First-principles data

With DFT-PBEsol, we obtain for tetragonal SnNi6Ta (P4/mmm) a bulk modulus of 212 GPa.
Calculations on cubic MoTa2Ti (F-43m) with DFT-PBEsol yield a bulk modulus of 196 GPa.
With DFT-PBEsol, we obtain for rhombohedral ordered Rb2Se0.5Te0.5 (R-3m) a bulk modulus of 14 GPa.
With DFT-PBEsol, we obtain for monoclinic HgCu2GeS2Se2 (C2) a bulk modulus of 72 GPa.